When a sulfur interstitial defect in CuAl2 (I4/mcm) (H2S/H2 atmosphere at 1 bar per gas, in the absence of compound formation) is calculated with r2SCAN+rVV10 on rescaled r2SCAN geometries (remark: not checked against measurements), the log10 of the equilibrium concentration of dissolved S in atoms per host atom at 100 °C is -9.1, the log10 of the equilibrium concentration of dissolved S in atoms per host atom at 400 °C is -6.4 and the log10 of the equilibrium concentration of dissolved S in atoms per host atom at 800 °C is -5.0.